Simulation summary

crystal, symmetry, case, theory, remark, result
tetragonal Al4InPt3Ca2, #115, -, PET-OMat-S (machine-learned potential), -, shear modulus (Hill average) 23.59 GPa; Young's modulus (Hill average) 65.00 GPa; elastic constant C11 107.6 GPa; elastic constant C12 72.09 GPa; elastic constant C13 77.54 GPa; elastic constant C33 137.8 GPa
tetragonal Al5Co2Hf (100) surface, #139, 9.8 Å thin film, HSE, -, calculated band gap 0.00 eV
4H-SiC (10-10) surface, -, "d_slab = 8.0 Å, hydrogen termination", LDA, -, electron affinity 2.19 eV
rhombohedral TaZr2Se6, #148, "atomically thin sheet, thickness of 2 layers", LDA, -, work function 5.30 eV
triclinic Hf3CN2, #2, "neutral antisite N on the C sublattice (N_C), relative to the pure elements, supercell of 24 atoms", PET-OMAD-S (machine-learned potential), -, formation energy -1.56 eV
triclinic AlIn2As3, #1, "In-site Ge (Ge_In) (site 1 of 4), 1 of 12 replaced", r2SCAN+D3(BJ), doubtful: it includes the strain energy of another functional's geometry, substitution energy 1.48 eV
orthorhombic CdRb2CsF5, #71, -, DD-r2SCANH, -, calculated band gap 9.31 eV
monoclinic Cd3LiCsO4, #8, -, HSE, -, mean electron effective mass 0.29 electron masses